| formula | case | theory | remark | result |
|---|---|---|---|---|
| zinc substituting for hafnium near the interface of amorphous HfO2 on amorphous InGaZnO4 | 2.6 Å into the amorphous HfO2 from interface 2, at a site bonded to 6 O | HSE06 | one site in one model; includes a wider rearrangement of the stack; involves a charge at which the stack's own anions bond to each other; not converged with the cell's size; this method missed its lab check | trap energy ET − EV for the +1/-2 transition, with respect to the a-InGaZnO4 valence band 1.75 eV; separation between the amorphous InGaZnO4 conduction-band edge and the +1/-2 trap level, EC − Et 0.87 eV; trap energy ET − EV for the +1/-2 transition, with respect to the a-HfO2 valence band 1.29 eV; separation between the amorphous HfO2 conduction-band edge and the +1/-2 trap level, EC − Et 4.26 eV |
| O vacancy plus added NH near the interface between amorphous Al2O3 and the amorphous InGaZnO4 beneath it | 0.2 Å into the amorphous InGaZnO4 from interface 1 | HSE06 | one site in one model; a metastable level; the glass itself may hold the carrier; the passivant doesn't stay bonded at the defect; includes a wider rearrangement of the stack; an unsure charge correction; this method missed its lab check | trap energy ET − EV for the +5/+4 transition, with respect to the a-InGaZnO4 valence band 1.97 eV |
| N on O's site near the interface of amorphous SiO2 on amorphous InGaZnO4 | 3.0 Å into the amorphous InGaZnO4 from interface 1 | TASK | one site in one model; a metastable level in HSE06; the glass itself may hold the carrier; includes a wider rearrangement of the stack; its depth differs with its charge; the same calculation in HSE06 missed its lab check | trap energy ET − EV for the +2/+1 transition, with respect to the a-InGaZnO4 valence band 0.44 eV |